DFT results

PW6B95-D3(BJ) on a saddle from the learned potential OrbMol-v2 run on formation of Mo(NH2O)(OH)Br2 from MoO2Br2 and NH3 via gas-phase addition (remark: not checked against measurements; DFT didn't confirm this saddle) finished: singlet transition-state energy without ZPE relative to the free reactants = 341.2 kJ mol⁻¹